Computed values

Formula; Space group; Method; Remark; Volume per atom [Å^3/atom]
TiFe2Co2Au; Imm2; GGA-PBEsol; doubtful; 12.3
Ga3AlAs2P2; Cmm2; GGA-PBEsol; -; 21.4